1. Gd4W4SiO20 in I41/a: DFT (r2SCAN) crystal density 7.53 g/cc, energy above the lowest-energy combination of other phases 10 meV/atom, cohesive energy per atom 6.75 eV atom⁻¹
2. Ba3Sc2IrO9 (barium scandium iridium oxide) in P-3m1, No. 164: DFT (r2SCAN) crystal density 6.41 g/cc, energy above the lowest-energy combination of other phases 39 meV/atom, cohesive energy per atom 5.95 eV atom⁻¹